DFT results

We ran PBE on orthorhombic AuZn2Sn2 (Ccc2, No. 37) (+1.5% uniaxial strain along [010]) and found that its longest Au–neighbour distance in the first coordination sphere is 2.888 Å and its average transverse strain is -0.557 %.
When Au2In (Amm2) (+3% biaxial strain in the (001) plane) is calculated with PBE, the longest Au–neighbour distance in the first coordination sphere is 3.447 Å and the strain perpendicular to the (001) plane is -5.928 %.
When orthorhombic Au3Cu3Sn2 (Amm2, No. 38) (+3.38% shear strain between [001] and [100]) is calculated with LDA (remark: doubtful), the longest Au–neighbour distance in the first coordination sphere is 3.219 Å.
We ran PBE on Au2CuSn3 (C2/m) (+0.5% biaxial strain in the (001) plane) and found that its longest Au–neighbour distance in the first coordination sphere is 2.968 Å and its strain perpendicular to the (001) plane is -0.555 %.